Li2Y2Cu2P3 (P-3m1)
functional: r²SCAN
D_calc: 4.60 g/cm3
energy relative to the most stable decomposition products: 15 meV/atom
E_coh: 4.37 eV/atom
electronic density of states at the Fermi level N(E_F): 0.18 per eV per atom

In3Au2PtMg3 (P-62m)
functional: r²SCAN
D_calc: 9.38 g/cm3
energy relative to the most stable decomposition products: 18 meV/atom
E_coh: 3.27 eV/atom
electronic density of states at the Fermi level N(E_F): 0.33 per eV per atom